Formula	Space group	Case	Method	Effective mass of electrons [m_e]
tetragonal Ca₂Cu₂ZnO₂S₂	#139	(100) in-plane biaxial strain of +3%	r²SCAN	0.24